First-principles data

isolated Sc⁰–Ga⁰ atom pair, collision: head-on, energy: CM frame, electronic state: lowest found by scalar-relativistic ωB97M-V (remark: not checked against measurements) => classical turning point at 1000 eV 0.523 Å, classical turning point at 3000 eV 0.3585 Å
H-transfer step from adsorbed CCHCHCHO to the Ru(10$\bar{1}$1) surface, CCHCHCHO* → CCHCHCO* + H* by r²SCAN+rVV10//rev-vdW-DF2 (remark: the same calculation in rev-vdW-DF2 missed its lab check) => E$_{TS}$ − E$_{IS}$, with the adsorbed reactant as initial state 0.25 eV
glassy TiO$_{2}$, reaction Ti-O + H2O → Ti-OH + H-O of one molecule with one Ti-O bond, lowest value found among bonds of this type by rev-vdW-DF2 on r²SCAN+rVV10 geometries (remark: the same calculation in r2SCAN+rVV10 missed its lab check on reaction energies; a learned potential made the glass; the search is unsure in glasses with a metal; the attacked bond doesn't fully break) => product-state energy with the free molecule plus empty glass as the zero of energy (negative = more stable) -0.65 eV
cubic yttrium(III) oxide (Ia$\bar{3}$), interstitial H, charge -1, atom: O with 4 Y at 2.21 to 2.29 Å, 2.5 Å from the defect by HSE06 ΔSCF on r²SCAN geometries (remark: such values missed their lab check) => ΔBE(O 1s) vs. defect-free bulk -0.39 eV
added In atom in a-SiN:H (H content 20 at.%), charge q = +3, E$_{F}$ − E$_{VBM}$ = E$_{g}$/2, mean of the per-cell minimum-energy sites by DD-PBE0 on r²SCAN geometries (remark: not checked against measurements; the glass is a bond-switching model; the guest binds to a flaw of the glass in some cells) => solution energy relative to an isolated In atom 2.33 eV
Co (P63/mmc), in compression along [10-10], other stresses relaxed by PBEsol => total magnetic moment per 2-atom cell at 0% compressive strain 3.14 μB, total magnetic moment per 2-atom cell at 0.8% compressive strain 3.14 μB, total magnetic moment per 2-atom cell at 2% compressive strain 3.14 μB, total magnetic moment per 2-atom cell at 4% compressive strain 3.14 μB, total magnetic moment per 2-atom cell at 6% compressive strain 3.16 μB, total magnetic moment per 2-atom cell at 8% compressive strain 3.19 μB
V_Al on the Al-terminated D0_22 Al$_{3}$Hf(101) surface, without reconstruction, thermodynamically most stable termination by PBEsol (remark: not checked against measurements) => effective formation energy (stoichiometric bulk reference, 300 °C) 0.25 eV
a (001) superlattice of rutile TiO2 and SnO2, 1 and 3 cation planes in turn, stress-free, space group Cmmm, the ideal rutile cell's axes a ≤ b, single domain at 0 K and fixed strain by LDA (remark: the same calculation in r2SCAN+rVV10 missed its lab check; undoped rutile TiO2 comes out much too soft) => lowest principal static dielectric constant 18.6, intermediate principal static relative permittivity 19.7, largest eigenvalue of the static dielectric tensor 22.0
the reaction MoO2(acac)2(g) + 7/4 CO(g) → Mo(s) + 7/4 CH3CHCHC(CH3)O(g) + 3 CO2(g), acac: acetylacetonate by r²SCAN+rVV10//rev-vdW-DF2 (remark: this method missed its lab check, putting depositions too far uphill) => ΔE$_{elec}$ of reaction 0.47 eV, Δ$_{r}$G at 200 °C, p$_{i}$ = 1 bar for every gas -1.01 eV, Δ$_{r}$G at 300 °C, p$_{i}$ = 1 bar for every gas -1.31 eV, Δ$_{r}$G at 400 °C, p$_{i}$ = 1 bar for every gas -1.61 eV
bare W(110) surface, reaction C2H3O2* + NH3 → AcOH + NH2* at a full inhibitor layer of acetic acid (bound by AcOH → C2H3O2* + ½ H2; 7.4 per nm²), supercell area 1.48 nm², p$_{gas}$ = 10 Pa by transition-state theory on r²SCAN+rVV10 (remark: this method missed its lab check on layers' densities and losses) => k$_{B}$ T² d ln k/dT for the reaction from the adsorbed state at 250 °C 1.55 eV, log10 of the prefactor of the reaction from the adsorbed state in s⁻¹ at 250 °C 9.9, base-10 logarithm of the unimolecular rate constant from the adsorbed state in s⁻¹ at 250 °C -5.0, log10 of the reverse rate constant in s⁻¹ at 250 °C 9.7, Arrhenius-form activation energy for release of the gaseous product from the surface at 250 °C 0.76 eV, log10 A (s⁻¹) for desorption of the gaseous product at 250 °C 18.9
cubic BAs (F-43m), interstitial W by HSE06 (remark: a lower state may be missing; spin-orbit coupling matters here, and is left out; less sure for a partly filled d or f shell; a charge may not be stable; this method missed its lab check) => (2+/+) thermodynamic transition level above the valence band edge 0.10 eV, (2+/+) thermodynamic transition level below the conduction band edge 1.72 eV
Sb-substituted 4H-SiC (P63mc, dopant concentration 3.8×10²⁰ cm⁻³, 0.781% of Si positions), periodic array of neutral dopants, site beside 4 C (hexagonal), at the undoped r2SCAN lattice, site symmetry 3m by r2SCAN (remark: the same calculation in HSE06 missed its lab check; another form is close in energy, and other methods may prefer it) => change in the electron optical mass on including SOC (rigid bands of the undoped host filled with as many electrons) 0.0 %